Simulation summary

Q: What does DFT-LDA give for rhombohedral YInF₆ (R3̄) (remark: doubtful: it relaxed to a cell whose proportions differ from the given one's by over 8%)?
A: The energy of formation is -3.68 eV per atom.

Q: What does DFT-LDA give for KSbI4 (C2/m) (remark: doubtful: it includes the strain energy of another functional's geometry)?
A: The energy of formation is -1.02 eV per atom.

Q: What does WC give for monoclinic Sr₂BiNbO₆ (C2/m)?
A: The energy of formation is -2.64 eV per atom.

Task: estimate the PET-OMat-S (machine-learned potential) result for rhombohedral WCo₂Ni₂Al₅ (R3m).
Answer: energy of formation -0.37 eV per atom

Q: What does GGA-PBEsol give for orthorhombic Ag₂InH₅ (Cmcm)?
A: The energy of formation is 0.34 eV per atom.

Task: estimate the HSE result for tetragonal HfPtMn (I4mm).
Answer: energy of formation -0.70 eV per atom

Task: estimate the r²SCAN result for monoclinic TaNi₂Mo₈ (C2/m).
Answer: energy of formation 0.13 eV per atom

Task: estimate the GGA-PBEsol result for tetragonal BaMg₂Ge₂ (I4/mmm).
Answer: energy of formation -0.51 eV per atom

Task: estimate the BEEF-vdW result for Hf3FeCo2 (P-3m1) (remark: doubtful: it includes the strain energy of another functional's geometry).
Answer: energy of formation -0.36 eV per atom

Q: What does MACE-MPA-0 (machine-learned potential) give for WN (P63mc) (started as wurtzite)?
A: The energy of formation is -0.16 eV per atom.
Experimentally, WN (phase not stated) has a formation enthalpy of -24 kJ/mol.

Q: What does MACE-MPA-0 (machine-learned potential) give for hexagonal Ta₄Fe₃ (P6/mmm)?
A: The energy of formation is -0.15 eV per atom.

Q: What does rev-vdW-DF2 give for monoclinic Pb₃As₂O₈ (C2/m) (remark: doubtful: it relaxed to a cell whose proportions differ from the given one's by over 8%)?
A: The energy of formation is -1.43 eV per atom.
Experiment gives Pb3As2O8 (P21/c) a formation enthalpy of -1780.2 kJ/mol (298 K).

Task: estimate the PET-OMat-S (machine-learned potential) result for monoclinic ordered InP₀.₃₇₅Sb₀.₆₂₅ (Cm) (Cm order with 29% unlike pairs).
Answer: energy of formation -0.12 eV per atom

Q: What does r²SCAN give for monoclinic Pb₂CdS₂Se (C2)?
A: The energy of formation is -0.67 eV per atom.

Task: estimate the r²SCAN result for TaZnIn2 (P4/mmm).
Answer: energy of formation 0.21 eV per atom

Q: What does PBEsol+D3 give for rhombohedral ordered Ga₀.₆₂₅Al₀.₃₇₅Bi (R3m) (remark: doubtful: it includes the strain energy of another functional's geometry)?
A: The energy of formation is 0.09 eV per atom.

Task: estimate the DFT-LDA result for trigonal SnS₂O₆ (P3̄m1).
Answer: energy of formation -1.49 eV per atom

Task: estimate the OFR2 result for tetragonal LaGeTaO₆ (P4₂nm).
Answer: energy of formation -2.61 eV per atom

Q: What does rev-vdW-DF2 give for monoclinic Zr₃Nb₂Se₁₀ (C2/m)?
A: The energy of formation is -1.14 eV per atom.

Q: What does r²SCAN give for monoclinic Co₂Hf₃Ge₄ (C2/m) (remark: doubtful: it includes the strain energy of another functional's geometry)?
A: The energy of formation is -0.52 eV per atom.

Task: estimate the SevenNet-l3i5 (machine-learned potential) result for tetragonal TaNi₂Si₂ (I4/mmm).
Answer: energy of formation -0.51 eV per atom

Q: What does GGA-PBEsol give for tetragonal ordered Zr₀.₅Ti₀.₅NH (P4mm)?
A: The energy of formation is -0.90 eV per atom.

Q: What does HSE give for orthorhombic ordered Mg₀.₂₅Cd₀.₇₅O (Cmmm) (Imma order)?
A: The energy of formation is -1.42 eV per atom.

Q: What does optB88-vdW give for rhombohedral Na₂Hg₂CaBi₂ (R3̄m)?
A: The energy of formation is -0.37 eV per atom.